crystal & case & method & remark & result \\
\hline
SiC (polytype 3C, space group F-43m, dopant Sn, Si-site dopant occupancy 3.7%, concentration 1.8×10²¹ cm⁻³) & periodic charge-neutral doping, pristine r2SCAN lattice constants, SOC not included & TASK on r2SCAN geometries & not checked against measurements & scattering potential of the dopant for conduction electrons (product of cell volume and r.m.s. matrix element, wave vector change 0.96 Å⁻¹, 0.89 eV from the band edge) 4 eV Å³ \\
4H-SiC:P (P63mc, [P] = 1.3×10²¹ cm⁻³, 2.78% of Si sites) & charge-neutral periodic doping, quasicubic site bonded to 4 carbon atoms, cell fixed to the undoped r2SCAN lattice, dopant site symmetry 3m, no spin-orbit interaction & HSE06 on r2SCAN geometries & not checked against measurements; another form is close in energy, and other methods may prefer it & scattering potential of the dopant for conduction electrons (product of cell volume and r.m.s. matrix element, wave vector change 0.79 Å⁻¹, 0.40 eV from the band edge) 24 eV Å³ \\
Tl-doped InAs (F-43m, 5.6×10²⁰ cm⁻³, 3.12% of In sites substituted) & neutral dopant repeated periodically, cell clamped at the dopant-free r2SCAN+rVV10 lattice, SO coupling ignored & DFT (r2SCAN) & not checked against measurements & scattering potential of the dopant for conduction electrons (product of cell volume and r.m.s. matrix element, wave vector change 0.90 Å⁻¹, 1.27 eV from the band edge) 57 eV Å³ \\
ZnO (P63mc) at a doping level of 2.6×10²¹ cm⁻³ (6.25% substitution of Zn by In) & periodic charge-neutral doping, pristine r2SCAN lattice constants, SOC not included & HSE06 on r2SCAN geometries & not checked against measurements & scattering potential of the dopant for conduction electrons (product of cell volume and r.m.s. matrix element, wave vector change 0.60 Å⁻¹, 1.05 eV from the band edge) 120 eV Å³ \\
4H-SiC:Sn (P63mc, [Sn] = 1.3×10²¹ cm⁻³, 2.78% of C sites) & neutral impurity under periodic boundary conditions, hexagonal-layer site surrounded by 4 Si, site-symmetry group 3m, cell held at the undoped r2SCAN lattice, without spin-orbit coupling & LAK on r2SCAN geometries & not checked against measurements; another form is close in energy, and other methods may prefer it & scattering potential of the dopant for conduction electrons (product of cell volume and r.m.s. matrix element, wave vector change 0.79 Å⁻¹, 0.40 eV from the band edge) 86 eV Å³ \\
hexagonal GaN (P63mc) in which Si substitutes for 2.08% of the Ga (dopant concentration 9.2×10²⁰ cm⁻³) & periodic charge-neutral doping, pristine r2SCAN lattice constants, SOC not included & LAK on r2SCAN geometries & not checked against measurements & scattering potential of the dopant for conduction electrons (product of cell volume and r.m.s. matrix element, wave vector change 0.61 Å⁻¹, 1.21 eV from the band edge) 23 eV Å³ \\
SnO$_{2}$ (P42/mnm) heavily doped with Br to 1.1×10²¹ cm⁻³ (2.08% substitution of O) & periodic array of neutral dopants, at the undoped r2SCAN lattice, site symmetry m, no spin-orbit coupling & HSE06 on r2SCAN geometries & not checked against measurements; another form is close in energy, and other methods may prefer it & scattering potential of the dopant for conduction electrons (product of cell volume and r.m.s. matrix element, wave vector change 0.65 Å⁻¹, 1.50 eV from the band edge) 70 eV Å³ \\
SnO$_{2}$ (space group P42/mnm) with 2.08% of the Sn atoms replaced by Hf (5.7×10²⁰ cm⁻³) & periodic charge-neutral doping, pristine r2SCAN lattice constants, SOC not included & LAK on r2SCAN geometries & not checked against measurements & scattering potential of the dopant for conduction electrons (product of cell volume and r.m.s. matrix element, wave vector change 0.57 Å⁻¹, 1.07 eV from the band edge) 60 eV Å³ \\